{"compound": "LaIr2GeSi", "space_group": "I4mm", "method": "r2SCAN", "resistivity ρa at T = 300 K [μΩ·cm]": 29, "resistivity ρc at T = 300 K [μΩ·cm]": 9.5}